Computed values

The reaction HCl(g) → HCl(surface, split or whole) on clean (110) surface of rutile-phase SnO₂ following HCl adsorption to a coverage of 0.8 molecules/nm² (periodic surface cell, 1.29 nm² in area) was studied in rev-vdW-DF2//r²SCAN+rVV10 (remark: not checked against measurements; sensitive to the slab's thickness), where its coverage-averaged reaction energy, 0 → this coverage equals -2.12 eV.
Within PBEsol + Boltzmann transport with a constant mean free path, LaB₆ (space group Pm3̄m) (cell and coordinates from the r²SCAN meta-GGA) (remark: the same calculation in r2SCAN missed its lab check) is found to have a weak-field ordinary Hall coefficient at 295 K of -1.72 ×10⁻¹⁰ m³/C.
The initial uptake of dicarbonyl(cyclopentadienyl)(ethyl)ruthenium after the inhibitor acetylacetone (enol) (100 Pa; a full layer wherever it stays) on bare Ru(0001) versus methylated amorphous SiO2 (a model of SiOCH), with 2.8 Si-CH3 and 1.4 OH per nm² (precursor at 10 Pa) was studied in transition-state theory on r²SCAN+rVV10 (no better than guessing on published processes) (remark: this method missed its lab check on sticking probabilities; first steps on ideal surfaces, not a film's selectivity; one patch of a glass that a learned potential made; the slab may have a lower form; this approach missed its lab check on selectivity; uptake on Ru(0001) may be too high), where its log10 of the relative uptake rate on Ru(0001) versus SiOCH at 150 °C equals 1.7, its log10 of the relative uptake rate on Ru(0001) versus SiOCH at 250 °C equals 0.1 and its log10 of the relative uptake rate on Ru(0001) versus SiOCH at 350 °C equals -0.8.
Within r²SCAN-D4//ωB97X-D3(BJ), the gas-phase dissociative ionization e⁻ + Mo(CO)2(PMe3) → Mo(CO)2⁺ + PMe3 + 2 e⁻ (remark: not checked against measurements) is found to have an E_th (thermochemical, 0 K) of 9.82 eV.
The reaction Ru(dmbd)(CO)3 → Ru(dmbd)(CO)2* + CO* (dissociative adsorption; dmbd = 2,3-dimethylbutadiene) on bare Ru(0001) (1.01 nm² cell) was studied in r²SCAN+rVV10, where its TS bond length of the Ru–C bond that is cleaved equals 2.84 Å and its lower bound on ν_imag at the transition state equals 54 cm-1.
Within PBEsol, rutile-type TiO₂ with 1 Ba and 2 Ta substituted on the Ti sublattice per 16-formula-unit cell (minimum-energy configuration among those examined, no residual stress, sp. gr. P1, rutile parent-cell axes (a ≤ b)) (remark: the same calculation in PBEsol on the r2SCAN+rVV10 structure missed its lab check; the rutile cell is partly reconstructed; the rutile cell can't hold a distortion that may lower it) is found to have an optical dielectric constant along the a axis of 6.40, a high-frequency dielectric constant along b of 6.44 and an optical dielectric constant along the c axis of 7.43.
Within r²SCAN+rVV10, a gain peak (mostly the O-H stretch of hydrogen-bonded OH bonded to two Hf; the higher in wavenumber of 2 such) in the infrared difference spectrum (after less before, reacting groups only, field normal to the surface, 20 cm-1 line width) of the step O-H* + HfCl4 → O-HfCl3* + HCl on hydroxylated (001) surface of monoclinic HfO₂ with 7.6 bridging OH groups per nm² (computational cell 1.1 nm² in area) (remark: not checked against measurements; the product may have lower forms) is found to have an IR intensity increase ΔI per cell, as one line of the same peak height of 4.5 km/mol.
the gas-phase reaction Mo(MeCp)(CO)2(NO) + C6H5OH → Mo(OC6H5)(CO)2(NO) + MeCpH (second reactant: a molecular model of a phenolic hydroxyl; surface modeled: an oxidised carbon mask, or a resist; MeCpH: 1-methylcyclopentadiene) was studied in PBE0-D3(BJ)//ωB97X-D3(BJ) (remark: not checked against measurements; the saddle lies below the separated products), where its activation enthalpy ΔH‡ at 298 K for the singlet pathway from isolated reactants equals 103.5 kJ mol⁻¹.